CsNa2LaBr6 (R3) was studied in DFT-r2SCAN, where its atomic volume equals 36 Å^3/atom.

Within r2SCAN+D3(BJ), RuSe2 (C2/m) (+2.4% shear deformation between [001] and [010]) is found to have a mean NN distance of 2.401 angstrom, a minimum first-shell coordination distance d_min of Se of 2.359 angstrom and a distance from selenium to the furthest atom in its first coordination sphere of 2.567 angstrom.

cooperite (PtS) (P = 6 GPa) was studied in DFT-PBEsol (remark: doubtful: two programs disagree under PBEsol), where its calculated Eg (direct) equals 0.547 eV. Measurements on PtS (P42/mmc) at ambient pressure find an optical gap of 0.8 eV (298 K).

Within GW (G0W0 from HSE06), ScBr2Cl (P1) is found to have a calculated Eg of 6.0 eV.